LAK on r2SCAN geometries run on amorphous oxide with a metal composition of In:Ga:Zn = 1:4:1, In atom (bonded to 6 O; 2.52 Å from the defect) at interstitial H (charge +1; as a hydroxyl; nearest metals Ga at 2.3 Å, In at 2.5 Å, In at 2.5 Å, Ga at 2.6 Å and Ga at 2.8 Å) (remark: such values missed their lab check, which had only other elements; a learned potential made the glass) finished: ¹¹⁵In NQCC (C_Q) = -125 MHz
r2SCAN+rVV10 with HSE06 band edges run on rhombohedral molybdenum(IV) sulfide, Br_{S}, on the 3a site with 3 Mo neighbours at a mean 2.40 Å (remark: such peaks were too low in GaN; this method missed its lab check on levels) finished: luminescence band maximum for radiative capture of a hole by the defect with charge 0 = 0.89 eV
DFT-r2SCAN run on bixbyite scandium(III) oxide, (V_{Sc} + La_{Sc}) complex, in the lowest form on its migration path (remark: a rival form or path lies close; not checked against measurements) finished: lowest principal elastic dipole moment at charge -3 and EF = Ev (positive sign: defect expands the lattice) = 19.2 eV, P2 (principal elastic dipole components ordered P1 ≤ P2 ≤ P3, positive = expansive), q = -3, EF = E_VBM = 30.2 eV, most positive principal value of the elastic dipole tensor for charge state -3, Fermi level pinned at the VBM (positive for an expansive defect) = 31.8 eV
r2SCAN+rVV10//rev-vdW-DF2 run on PtF6(g) + 3/2 Si2H6(g) -> Pt(s) + 3 SiF2(g) + 9/2 H2(g) (remark: this method missed its lab check, putting depositions too far uphill) finished: electronic contribution to the reaction energy = -11.53 eV, reaction free energy at 200 °C with each gas at 1 bar = -14.94 eV, reaction free energy at 300 °C with each gas at 1 bar = -15.58 eV, reaction free energy at 400 °C with each gas at 1 bar = -16.23 eV
ωB97M-V/C-PCM//B3LYP-D4 run on the aqueous cleavage of the Si-C bond of Si(OH)3-CH2SiH3 (a cluster model of SiC or SiCO) by water, 6 further explicit waters, in pure water, an alternative to the lowest path found, dissociative path (remark: this method missed its lab check; rough, as a constrained structure stands in for a saddle) finished: Δ‡G at 25 °C (greatest increase from the reactants or any preceding local minimum) = 193.7 kJ mol⁻¹
r2SCAN+rVV10 run on α-cristobalite SiO2(101) with 4.9 single silanols per nm², reaction O-Zr(NMe2)2(OH)* + H2O → O-Zr(NMe2)(OH)2* + HNMe2 (co-reactant's ligand exchange; following O-H* + Zr(NMe2)4 → O-Zr(NMe2)3* + HNMe2 and then O-Zr(NMe2)3* + H2O → O-Zr(NMe2)2(OH)* + HNMe2; the grafted Zr is bonded to one O and one OH of the surface), 1.63 nm² cell finished: final-state Zr–O bond length (new bond) = 2.00 Å
HSE06-D3(BJ)//r2SCAN+rVV10 run on Si0.5Ge0.5(100) with Si–OH and Ge–H on every dimer, alternating between the two sides of the row, etch step (*Ge)2(*GeH)Si(OH) + HF(g) + H2O(g) → (*Ge)2SiF(OH) + *GeH2 + H2O(g) (HF breaking the Si-Ge dimer bond, with H2O as the proton's relay), at the Si that starts bonded to O at 1.66, Ge at 2.39, Ge at 2.39 and Ge at 2.46 Å, whose 2.46 Å bond breaks, 1.22 nm² cell (remark: its k-points omit Γ, so the gap may be too wide; one random arrangement of the alloy) finished: theoretical E_gap (thin slab, incl. surface states, before reaction) = 1.89 eV, E_HOMO (slab, before reaction, vs. vacuum) = -4.98 eV, pre-reaction lowest unoccupied energy level of the slab with respect to vacuum = -3.10 eV, theoretical E_LUMO − E_HOMO of the reacted thin slab (surface states counted, any gas product removed) = 1.91 eV, E_HOMO − E_vac of the slab (after the step, any gaseous product desorbed) = -5.46 eV, slab LUMO energy vs. vacuum after reaction, with any gas-phase product removed = -3.55 eV
r2SCAN+rVV10//rev-vdW-DF2 run on solid Sr(C11H14F6NO3)2 (C11H14F6NO3 has SMILES CCOCCOCCN=C(C=C([O-])C(F)(F)F)C(F)(F)F), molecular crystal, space group P21, 4 formula units per primitive cell, hypothetical packing copied from the Ba analogue (remark: the same calculation in rev-vdW-DF2 missed its lab check on differences between like compounds) finished: electronic energy change on sublimation (no vibrational terms) = 189.8 kJ mol⁻¹, Δ_subH at 298 K (approximated by static Δ_subE − 2RT) = 184.8 kJ mol⁻¹
optB88-vdW//rev-vdW-DF2 run on the reaction Ta(CH3O)4* → Ta(CH3O)3* + CH3O* on Al-terminated Al3Ta(110) precovered with 10.8 O per nm², 1.4 nm² cell (remark: the same calculation in rev-vdW-DF2 missed its lab check on clean surfaces' barriers; the surface itself rearranges; the layer rearranges into a lower form than its reference; the layer has a lower arrangement that the search missed; the barrier may be too high, as the path starts above the reactants' lowest state; the saddle has no imaginary mode on a rigid slab; counts from the reactant's rearranged layer; the barrier may be too low, as DFT didn't follow the whole path) finished: transition-state energy relative to the adsorbed reactant = 1.20 eV
LAK on r2SCAN geometries run on SiGe (space group F-43m) doped with 3.7×10²⁰ cm⁻³ V occupying 1.56% of the Si sublattice, ordered alloy, periodic array of neutral dopants, at the undoped r2SCAN lattice, no spin-orbit coupling (remark: not checked against measurements) finished: EV − EF = 0.137 eV, distance of the Fermi level below the bottom of the conduction band = 1.283 eV
DFT-r2SCAN run on CdTe (cadmium telluride) (F-43m, cubic), in tension along [221], other stresses relaxed finished: lateral strain ε_lat parallel to [1-10] at 15% axial extension = 0.2 %, lateral strain ε_lat parallel to [1-10] at 17.5% axial extension = 0.5 %, lateral strain ε_lat parallel to [1-10] at 20% axial extension = 0.8 %, lateral strain ε_lat parallel to [1-10] at 22.5% axial extension = 1.1 %, lateral strain ε_lat parallel to [1-10] at 25% axial extension = 0.8 %
LC-ωPBE-D3(BJ)/SMD//B3LYP-D4 run on hydrolysis of the Ge–O bond in the GeO2 cluster model Ge(OH)3-OGe(OH)3 by H2O in aqueous solution, 6 further explicit waters, in pure water, associative path (remark: this method missed its lab check) finished: free energy of the pre-reaction complex with respect to the isolated reactants at 25 °C = 2.6 kJ mol⁻¹, Gibbs energy of activation Δ‡G for TS1 measured from the isolated reactants (formation of the Ge-O bond, 25 °C) = 23.7 kJ mol⁻¹, Gibbs free energy of the first intermediate (adduct) relative to the separated reactants at 25 °C = 21.2 kJ mol⁻¹, Gibbs energy ΔG of the 2nd intermediate (addition complex) relative to the infinitely separated reactants at 25 °C = 40.9 kJ mol⁻¹, relative Gibbs energy of intermediate 3 (adduct, 25 °C, separated reactants = 0) = 31.1 kJ mol⁻¹, free energy of the Ge–O bond-breaking transition state TS4 relative to the isolated reactants at 25 °C = 33.0 kJ mol⁻¹
DFT-r2SCAN run on rearranged form of fluorinated wurtzite ZnO(10-10), with F, recoil ejection of F from the surface, kick 25° from the outward normal at a random open azimuth to the F atom, which has 2 F-Zn bonds to the surface and is outermost, 1.34 nm² cell at 0 K (remark: not checked against measurements) finished: energy required to fully detach neutral F without re-optimisation of any atomic positions = 5.56 eV
DFT (LDA) run on polar Pca2₁ HfO2 with cation-site fractions of 6.25% Si and 6.25% Ti, stress-free, one quasi-random Hf28Si2Ti2O64 cell, uniform polarization reversal through the tetragonal structure (remark: not checked against measurements; the polar phase is strongly distorted; the tetragonal structure is distorted) finished: ferroelectric switching barrier = 29.6 meV per formula unit, energy difference between the reversed and initial states at fixed dopant positions = 9.3 meV per formula unit, c-axis spontaneous polarization, half the polarization change on switching = 39.7 μC cm⁻²
ωB97M(2) with measured sublimation enthalpies and rev-vdW-DF2's formation energy of the solid run on reaction Ni(EtCp)2(g) + 2 SiH2Cl2(g) → NiSi2(s) + 2 cyclo[C(CHCH3)CHCHCHCH](g) + H2(g) + 4 HCl(g) (remark: the same calculation in ωB97M-V missed its lab check) finished: ΔrH(298 K) = 4.19 eV
DD-PBE0 on HSE06 geometries run on monoclinic zirconium oxide, Ir_{Zr}, charge -2, spin 1/2, about C1 symmetry, nucleus: O with 3 Zr at 2.05 to 2.14 Å, 3.11 Å from the atom with the most spin (remark: this charge is never the stable one) finished: ¹⁷O Fermi contact term = -2.93 MHz, uniaxial hyperfine constant b of the oxygen-17 nucleus (A∥ = a + 2b) = -0.89 MHz, ¹⁷O nuclear quadrupole coupling e²Qq/h = -0.73 MHz, N↑ − N↓ in the atom's Voronoi cell = 0.005 electrons
DD-RSH-CAM run on ceria (cerium(IV) oxide) (Fm-3m, cubic), Cd_{Ce} finished: spectral width of the emission at T = 300 K (e⁻ capture, initial q = +1) = 0.88 eV
DFT-r2SCAN run on Hf (hafnium) (P63/mmc, hexagonal), in tension along [10-10], other stresses relaxed finished: true tensile stress at 1% strain = 1.56 GPa, true tensile stress at 2.5% strain = 3.72 GPa, true tensile stress at 5% strain = 6.91 GPa
RPBE on r2SCAN geometries run on substitutional beryllium on an titanium site in a-Ti35Al15N50, mean over sites (remark: not checked against measurements; a learned potential made the glass) finished: substitution energy with bulk Be and bulk Ti as reference states = 1.20 eV
DFT-r2SCAN run on amorphous In-Ga-Zn oxide (In:Ga:Zn = 1:3:6), Zn atom (bonded to 4 O; 1.82 Å from the defect) at an O vacancy (charge +2; the missing O was bonded to 1 Ga and 2 Zn; nearest metals Zn at 1.8 Å, Ga at 2.4 Å, Zn at 2.5 Å, Zn at 2.7 Å and Ga at 2.8 Å) (remark: not checked against measurements; a learned potential made the glass; includes a lasting rearrangement of the glass; without the cell's charged background, about 0.2 eV higher per unit of positive charge; with the core hole its sign may differ) finished: initial-state contribution to the Zn 1s binding energy shift from the average over Zn atoms in the defect-free film = 0.80 eV, Zn 1s binding energy shift in the initial-state approximation, relative to the same atom without the defect = 0.20 eV
r2SCAN ΔSCF on r2SCAN+rVV10 geometries run on clean Cu2O(111) surface, O atom (bonded to H and C; donating 2 H bonds to O) of intact adsorbed acetylacetone (enol), coverage 0.81 per nm² (remark: its lab check passed, but had no case like this; another termination may be more stable; the surface is metastable, as it has a lower form; includes a rearrangement of the slab; less sure, as electrons probably drifted into a level that the hole pulls down) finished: EB(O 1s) (adsorbate-free surface E_vac = 0, calibrated to one experimental line) = 538.70 eV, O 1s CLS relative to the substrate component = 2.97 eV, final-state (screening) contribution to the O 1s binding energy shift from the substrate line = 1.94 eV
HSE06 ΔSCF run on SiO2/4H-SiC stack with (0001) and (000-1) interfaces, Si atom (bonded to 3 O at 1.64 to 1.66 Å and 1 Si at 2.59 Å; 1.9 Å from the defect's centre; 2.1 Å into the amorphous SiO2 from the interface at the Si face (0001) of 4H-SiC) at an O vacancy with added F (charge -1; 0.8 Å into the amorphous SiO2 from the interface at the Si face (0001) of 4H-SiC) in a stack (remark: atoms' shifts narrowly missed their lab check; one small model of the interface; the passivant doesn't stay bonded at the defect; the frozen core made Si's shifts 12% too large in test molecules) finished: Si 2p core-level shift relative to the same atom in the defect-free structure = -1.32 eV
PBEsol on HSE06 geometries run on 4H-silicon carbide, (Be_{Si} + B_{Si}) complex, 4H polytype, charge 0, spin 1/2, on the hexagonal site of Si and the hexagonal site of Si, about C1 symmetry, nucleus: Si with 4 C at 1.86 to 1.93 Å, 1.86 Å from the atom with the most spin (remark: the cell is far too small for this state) finished: N↑ − N↓ in the atom's Voronoi cell = 0.003 electrons
DD-PBE0 on HSE06 geometries run on wurtzite gallium(III) nitride, (Fe_{Ga} + As_{N}) complex, charge +2, spin 5/2, about Cs symmetry, nucleus: Ga with 4 N at 1.93 to 1.96 Å, 3.29 Å from the atom with the most spin, mean of 2 alike (remark: a state with opposed spins is lower; not HSE06's ground state; the isotropic part lacks core polarization) finished: isotropic hf interaction constant a of ⁶⁹Ga = 6.55 MHz, anisotropic part (A∥ − a_iso)/2 of the ⁶⁹Ga hyperfine interaction = 1.22 MHz